- Zr2AlSi2 [Immm]: RPBE RPBE adsorption energy of O -1.189 eV
- Fe3Co3Si2 [R3m], (01-18) surface plane: RPBE RPBE adsorption energy of O -0.337 eV
- α-Fe6Ga5, (023) surface plane: RPBE RPBE adsorption energy of O -0.54 eV, RPBE adsorption energy of C 1.94 eV, difference in energy of adsorption (C minus O) at the GGA-RPBE level 2.476 eV
- ThGa2 [I41/amd], (112) surface: RPBE RPBE adsorption energy of O -1.82 eV, CO adsorption energy using the revised PBE functional of Hammer, Hansen and Nørskov -0.93 eV, RPBE adsorption energy of O relative to that of CO -0.88 eV
- FeCo4Al3 [P4/mmm], (110) surface plane: RPBE RPBE adsorption energy of O -0.421 eV
- RuIr2 [P-3m1], (0001) surface plane: RPBE RPBE adsorption energy of O 1.14 eV
- ZnTi3N2 [P63/mmc], (0001) surface plane, slab: large: RPBE RPBE adsorption energy of O -2.755 eV
- MoSi2-type Zr2Pd, (110) surface plane, slab: large: RPBE RPBE adsorption energy of O -2.80 eV, CO adsorption energy using the revised PBE functional of Hammer, Hansen and Nørskov -3.09 eV, RPBE adsorption energy of O relative to that of CO 0.296 eV